PBEsol on rescaled r2SCAN geometries run on trigonal Al3 Cu2 (P-3m1, no. 164), free-standing wire, 1.09 nm across and running along [0001],, 32-atom Al19Cu13 repeat unit (remark: not checked against measurements) finished: formation energy per atom relative to the bulk compound at 0 K (chemical potential of excess atoms taken from copper metal) = 0.442 eV atom⁻¹, 0 K surface excess energy per nominal area with a metallic Cu reservoir for off-stoichiometric atoms = 1.33 J/m^2